DFT results

* hydroxyl-covered anatase TiO2(001) with a terminal OH density of 4.7 × 10¹⁴ cm⁻², surface Ti atom (bonded to 5 O, and to F of the adsorbate; 1.6 Å below the adsorbate-free surface's top heavy atom; one of 2 alike) beside intact adsorbed ClF3, 0.78 nm⁻² coverage: r2SCAN ΔSCF on r2SCAN+rVV10 geometries (remark: its lab check passed, but had no case like this; the real surface's full reconstruction is left out; partly dissociated, with a bond stretched by over 18%; less sure for a transition metal in a compound) Ti 2p3/2 binding energy shift relative to the substrate peak 0.12 eV, initial-state term of ΔEB(Ti 2p3/2) relative to the substrate line -0.05 eV, Ti 2p3/2 core-level shift from the substrate line (final-state part only) 0.17 eV
* perovskite BaTiO3 with 1 La for Ba and 1 Ga for Ti in 8 formula units, one quasi-random cell, stress-free: r2SCAN+rVV10 (remark: not checked against measurements) formation energy relative to 0.875 perovskite BaTiO3 + 0.125 perovskite LaGaO3 21.8 meV per formula unit